r2SCAN+rVV10 gives GaEt3 adsorbed on fluorinated β-Ga2O3(010), with 2.9 terminal F and 8.7 bridging F per nm² (coverage 0.73 per nm², reacted: split into GaC4H10 (on F) and C2H5 (on Ga), 1 Ga-C bond opened) (remark: not checked against measurements; the surface is metastable, as it has a lower form; other products may be lower) a reactive adsorption energy E_ads vs. gas-phase adsorbate (more negative = stronger binding) of -3.10 eV. r2SCAN+rVV10 gives SiMe3(NMe2) adsorbed on bare rutile GeO2(110) (coverage 0.93 per nm², reacted: split into SiC3H9 (on O) and C2H6N (on Ge), 1 Si-N bond opened) (remark: not checked against measurements; depends on the slab's thickness; other products may be lower) a reactive adsorption energy E_ads vs. gas-phase adsorbate (more negative = stronger binding) of -2.25 eV. rev-vdW-DF2 gives W(CO)₆ adsorbed on the clean Ni(111) surface (coverage 1.20 per nm², reacted: split into WC4O4 (on Ni) and 2 × CO (on Ni), 2 W-C bonds opened and 2 W-O bonds formed) (remark: the same calculation in r2SCAN+rVV10 missed its lab check; other products may be lower) a reactive adsorption energy E_ads vs. gas-phase adsorbate (more negative = stronger binding) of -2.77 eV. RPBE-D3//r2SCAN+rVV10 predicts that Cl₂ adsorbed on Si₀.₅Ge₀.₅(100) with OH on the Si and H on the Ge of each dimer, on alternate sides of the row (coverage 0.82 per nm², reacted: split into Cl (on Ge) and Cl (on Si), 1 Cl-Cl bond opened) (remark: not checked against measurements; one random arrangement of the alloy; other products may be lower) has a reactive adsorption energy E_ads vs. gas-phase adsorbate (more negative = stronger binding) of -3.48 eV.